The (001) facet of orthorhombic Ti2ZnO [Cmcm, No. 63] (thickness t = 8.2 Å) was studied in HSE06 (remark: doubtful: it includes the strain energy of another functional's geometry), where its surface energy equals 1.36 J/m2. A neutral Cd vacancy in MgCdZn2O4 [Cmmm] (32-atom cell) was studied in r²SCAN, where its M_tot per cell equals 1.993 μB and its maximum atom-resolved spin moment equals 0.162 μB.